Calculated properties

| formula | space group | system | functional | theoretical electronic band gap [eV] | observed |
|---|---|---|---|---|---|
| Co4AgRuAl4 | P2/m | - | HSE06 | 0.0 | - |
| rhombohedral Sn2ScSbS5 | R3m | - | LDA | 0.0 | - |
| hexagonal Sc2Pb | P63/mmc | - | HSE12+SOC | 0.0 | - |
| rhombohedral Sn7SSe5Te | R3m | on the lattice of Ge7SSe5Te | HISS | 0.0 | - |
| orthorhombic Ga (gallium) | Cmcm | at 3 GPa | mTASK | 0.0 | Ga (phase not stated) at ambient pressure: band gap = 0 eV (a metal, no gap) |
| orthorhombic MoGeSi | Cmmm | - | HISS+SOC | 0.0 | - |
| trigonal Ba3Sc2ZrO9 | P-3m1 | +1.5% biaxial strain in the (11-20) plane | HSE06 | 0.0 | - |
| Au (gold) | - | +1% uniaxial strain along [110] | PBEsol | 0.0 | unstrained Au (Fm-3m): band gap = 0 eV (a metal, no gap) |